Calculated properties

r2SCAN meta-GGA predicts that the complex formed by a C-for-O substitution and interstitial H in polar orthorhombic HfO2 in No. 29 (charge +1, at a 3-fold site of O, C1 symmetry, atom: the defect's H, with 1 C and 1 Hf as neighbours) has a C–H–Hf bond angle of 142 °.